When monoclinic Cu₂SiS₃ (+1.5% equibiaxial strain in (001)) is calculated with PBEsol, the atomic volume is 17 Å³/atom. When tetragonal SrCu₂GeTe₄ (I4̄2m, no. 121) is calculated with SevenNet-l3i5 (machine-learned potential), the atomic volume is 30 Å³/atom. When tetragonal Rh₃Zn₂In (P4/mmm, no. 123) is calculated with LDA, the atomic volume is 14 Å³/atom. When orthorhombic Ga₂AlAs₃ (Cmc2₁, no. 36) (Cmc21 chemical order, 56% hetero-pairs) is calculated with MACE-MPA-0 (machine-learned potential), the atomic volume is 24 Å³/atom. We ran r2SCAN on orthorhombic Ni₃Sb₂ (Ibam, no. 72) (-1% equibiaxial strain in (001)) and found that its atomic volume is 16 Å³/atom. When tetragonal Ta₄Rh (I4/m, no. 87) (+1.5% equibiaxial strain in (001)) is calculated with PBEsol, the atomic volume is 17 Å³/atom. We ran optB88-vdW on Cu2HfP2 (P-3m1) (-0.5% biaxial strain in the (0001) plane) and found that its atomic volume is 15 Å³/atom. We ran r2SCAN+rVV10 on tetragonal Co₈Ni (I4/mmm, no. 139) and found that its atomic volume is 11 Å³/atom. When trigonal In₂AlPAs₂ (P3m1, no. 156) is calculated with r2SCAN, the atomic volume is 26 Å³/atom. We ran PBEsol on tetragonal Hf₂Ir₂CoNiAl₂ (P4̄m2, no. 115) ([100] axis strained uniaxially by -1%) and found that its atomic volume is 15 Å³/atom. When tetragonal Rb₃TcO₄ (I4̄2m, no. 121) ([100] axis strained uniaxially by -1%) is calculated with PBEsol, the atomic volume is 21 Å³/atom. When orthorhombic Tl₂BiSbO₈ (Immm, no. 71) is calculated with MS1, the atomic volume is 14 Å³/atom.